Simulation summary

- P at the Σ9 (114)[1-10] symmetric tilt grain boundary in fcc Cu, 0.92 solute atoms per nm²: r2SCAN (remark: this method missed its lab check; a lower structure may exist) segregation energy from its most stable site in bulk Cu (negative if bound) (most stable site) -0.38 eV